First-principles data

r2SCAN on r2SCAN+rVV10 geometries predicts that a Zr atom (in C6H18N3Zr; bonded to 3 N, and to 3 O of the surface) of reacted Zr(NMe2)4 (split into C6H18N3Zr (on O and Zr) and C2H6N (on Zr)) on clean m-ZrO2(-111) (coverage 0.75 per nm²) (remark: other products may be lower) has an atoms-in-molecules (AIM) charge on Zr in the ground state of 2.48 e, a Bader charge on Zr in the core-hole state, including the charge of the hole of 2.44 e and a ΔN_Bader of the adsorbate (core-hole state minus ground state, overestimates charge transfer) of 0.44.